orthorhombic Hf2ZrAl (space group Pmm2) / SevenNet-0 (machine-learned potential) / energy of mixing from HfZr and HfAl in the P-6m2 structure: -64.44 meV/atom